Calculated properties

## ScFe$_{4}$Si$_{2}$ (space group #136)
PBEsol+DMFT results
maximum long-time d-shell magnetic moment in the paramagnetic phase: 0.642 μ_B
largest instantaneous d-electron local moment: 1.847 μ_B
mass enhancement m*/m: 1.870

## MnAl$_{3}$ (space group #136)
PBEsol results
magnetization M: 0.2 Bohr magnetons per atom

## Cd$_{3}$In$_{2}$GeO$_{8}$ (space group #8), neutral Cd-on-In antisite (Cd$_\text{In}$) (6-fold site), 28-atom cell
PBEsol results
mean radial shift ⟨Δr⟩ of the defect's first neighbours (negative if inward): 0.116 Å
maximum host-atom displacement: 0.493 Å

## MnFeS$_{3}$ (space group #11), (0 1 0) slab, 9.7 Å film
HSEsol results
remark: doubtful: this k-mesh is coarse for a metal
work function: 5.6 eV

## La$_{2}$AuGe (space group #225), (1 1 0) slab, 7.9 Å film
optPBE-vdW results
average DOS within approximately ±0.2 eV of the Fermi level: 1.041 states/eV per atom

## Sn2Ge3Te5 (space group Cm), (010) surface, 8.5 Å film
vdW-DF3-opt2 results
remark: doubtful: it includes the strain energy of another functional's geometry
E$_{surf}$: 0.4 J m⁻²

## Zn2SeTe (space group P3m1)
r2SCAN results
V/N: 26 Å^3/atom

## wolframite-type GaTaO4 (space group P2/c), (010) surface, 11.2 Å film
HISS+SOC results
remark: doubtful: it includes the strain energy of another functional's geometry
E$_{surf}$: 1.5 J m⁻²

## CaScZnGa (space group #216), (1 1 0) slab, 4.9 Å film
r2SCAN results
work function: 2.8 eV

## SrMg$_{8}$Zn$_{4}$ (space group #12), neutral Mg-on-Zn antisite (Mg$_\text{Zn}$), 26-atom cell, from the pure elements
r2SCAN results
energy of formation: 0.4 eV

## HfNb$_{2}$Mo$_{8}$ (space group #12), (0 0 1) slab, 13.7 Å film
r2SCAN results
mean nearest-neighbour (NN) spacing: 2.664 Å
slab thickness between the outermost nuclei: 12.78 Å
separation of the closest pair of atoms: 2.483 Å

## Mg$_{2}$Pt (space group #140), (1 0 1) slab, 6.3 Å film
LDA results
remark: doubtful
average DOS within approximately ±0.2 eV of the Fermi level: 0.425 states/eV per atom